[PBEsol] monoclinic AgSn₂Br₅ in C2/c, #15: bulk modulus = 26 GPa
[PBEsol] hexagonal LaC₈ in P6/mmm, #191: bulk modulus = 185 GPa
[PBEsol] KTaO3 in Pm-3m, started as P4mm: bulk modulus = 204 GPa; vs observed: bulk modulus 230 GPa
[PBEsol] hexagonal Mo₂Si₂C in P6₃/mmc, #194: bulk modulus = 197 GPa
[PBEsol] rhombohedral CaAu₂Al in R-3m, #166: bulk modulus = 61 GPa
[PBEsol] monoclinic Cs₂Al₂P₂S in C2/m, #12: bulk modulus = 31 GPa
[LDA] tetragonal Na₃ReO₄ in I-42m, #121: bulk modulus = 53 GPa
[HSE06] tetragonal Ni₅SnSb in P4/mmm, #123: bulk modulus = 162 GPa
[PET-MAD-S 1.6+D3(BJ) (machine-learned potential)] hexagonal CaAlAsO in P6₃mc, #186: bulk modulus = 76 GPa
[PBEsol] monoclinic Ag₄Sn in C2/m, #12: bulk modulus = 105 GPa
[PET-OMat-S (machine-learned potential)] tetragonal Ti₄Co₂Al₅Ga in I4/mmm, #139: bulk modulus = 124 GPa
[PBEsol] TiAuGa in F-43m: bulk modulus = 132 GPa
[HSE06+D3(BJ)] tetragonal YBiO₂I₂ in P4mm, #99: bulk modulus = 43 GPa
[PET-MAD-S 1.6 (machine-learned potential)] WCu2Ag in P4/mmm: bulk modulus = 164 GPa
[PBEsol] Au4ZnGe2 in P4/mmm: bulk modulus = 113 GPa
[PBEsol] orthorhombic Ba₃CaSbTe₂Cl in Immm, #71: bulk modulus = 31 GPa
[r²SCAN] AgTlS in Pnma: bulk modulus = 34 GPa
[PET-OMAD-S (machine-learned potential)] monoclinic Lu₂C₃N₆ in C2/m, #12: bulk modulus = 98 GPa
[PBEsol] hexagonal SrAg₃Si₂ in P6/mmm, #191: bulk modulus = 81 GPa
[PBEsol] tetragonal Hf₂WRu in P4/mmm, #123: bulk modulus = 201 GPa
[r²SCAN] monoclinic InGaAl₂Sb₃As in Cm, #8: bulk modulus = 62 GPa
[PET-OMAD-S (machine-learned potential)] InAlBSb3 in Pmn21: bulk modulus = 56 GPa
[PET-MAD-S 1.6 (machine-learned potential)] monoclinic Cu₂Ga₂STe₃ in C2, #5: bulk modulus = 57 GPa
[r²SCAN] tetragonal Sc₂Y in I4/mmm, #139: bulk modulus = 46 GPa